DFT results

Compound & Symmetry & System & Theory & Remark & Result \\
\hline
SnSbBr & P3m1 & at the lattice parameters of SnAsBr & r2SCAN+D3(BJ) & - & N(E) within ~0.2 eV of E$_F$ 0.434 states/eV per atom; mean magnitude of the group velocity on the Fermi surface 6.098 10⁵ m/s \\
MnCoB$_2$ & I-4m2 & - & LDA & - & N(E) within ~0.2 eV of E$_F$ 0.658 states/eV per atom; spin polarisation near the Fermi level 41.71 %; highest spin magnetic moment among all atomic sites 1.292 μB \\
Co2PtSi6 & Immm & - & LDA & - & N(E) within ~0.2 eV of E$_F$ 0.273 states/eV per atom \\
CuIn$_2$SnO$_6$ & P-6m2 & pressurized to 20 GPa & r2SCAN+rVV10 & doubtful: the average over energy may be far from the value at the Fermi level itself, and can even change the other way & N(E) within ~0.2 eV of E$_F$ 0.123 states/eV per atom; spin polarisation near the Fermi level -27.16 % \\
Li$_2$CuAs & Fm-3m & - & LDA & - & N(E) within ~0.2 eV of E$_F$ 0.295 states/eV per atom; mean magnitude of the group velocity on the Fermi surface 6.062 10⁵ m/s \\
W$_2$MoGeSi$_5$ & Cm & +1% (100) biaxial strain & PBEsol & - & N(E) within ~0.2 eV of E$_F$ 0.106 states/eV per atom; strain energy per atom 4.416 meV atom⁻¹; average of the two in-plane principal stresses (tension taken as positive) 5.227 GPa \\
rammelsbergite (NiAs$_2$) & - & uniaxial strain ε = +2.4% along [010] & LDA & - & N(E) within ~0.2 eV of E$_F$ 0.417 states/eV per atom \\
RuMo & Pm-3m & - & r2SCAN & - & N(E) within ~0.2 eV of E$_F$ 1.189 states/eV per atom; mean magnitude of the group velocity on the Fermi surface 4.755 10⁵ m/s; spin polarisation near the Fermi level 27.82 %; highest spin magnetic moment among all atomic sites 0.661 μB \\
LiZr2S4 & C2/m & - & PBE & - & N(E) within ~0.2 eV of E$_F$ 0.337 states/eV per atom \\
Li$_2$SeO & P6$_3$mc & at the lattice parameters of Li$_2$SO & WC & - & N(E) within ~0.2 eV of E$_F$ 0.225 states/eV per atom \\
zinc blende GaBi & - & - & r2SCAN+D4 & - & N(E) within ~0.2 eV of E$_F$ 0.059 states/eV per atom; G$_{VRH}$ 23.35 GPa; Young's modulus (Voigt–Reuss–Hill average) 59.53 GPa; elastic stiffness constant C$_{11}$ 65.57 GPa; elastic stiffness constant C$_{12}$ 33.22 GPa; elastic stiffness constant C$_{44}$ 29.87 GPa \\
Sr$_2$N & R-3m & at the lattice parameters of Ca$_2$N & PBE & - & N(E) within ~0.2 eV of E$_F$ 0.361 states/eV per atom; mean magnitude of the group velocity on the Fermi surface 4.161 10⁵ m/s \\
Nb2SSe2Te & P3m1 & +1% biaxial strain in the (0001) plane & LDA & - & N(E) within ~0.2 eV of E$_F$ 0.968 states/eV per atom \\
TaSTe & P-6m2 & - & LAK & - & N(E) within ~0.2 eV of E$_F$ 1.082 states/eV per atom \\
HfTaNbN3 & I4mm & - & PBEsol & - & N(E) within ~0.2 eV of E$_F$ 0.354 states/eV per atom; ħω_p (directional average) 8.754 eV; ω$_p$ (basal plane) 10.02 eV; Drude ħω_p (c-axis component) 5.396 eV; ρ × λ (directional average) 6.150 10⁻¹⁶ Ω m²; ρ$_{0λ}$ within the basal plane 4.820 10⁻¹⁶ Ω m² \\
ZrNi$_4$Zn & F-43m & - & LDA & - & N(E) within ~0.2 eV of E$_F$ 0.606 states/eV per atom \\